Task: estimate the r2SCAN result for the (310) facet of potassium pentazolate (space group Cmcm, orthorhombic).
Answer: γ_surf 0.01 J/m^2

Task: estimate the r2SCAN result for the (101) facet of intermetallic MnNi2In4 (space group P4/mmm, tetragonal).
Answer: γ_surf 1.09 J/m^2